DFT results

r2SCAN+rVV10 run on ZnF2(110), ligand transfer F* + Si(CH3)4 → CH3* + SiF(CH3)3, which hands CH3 to a top Zn atom (originally bonded to 5 F), 1.65 nm² cell finished: new C–Zn bond length in the product = 1.96 Å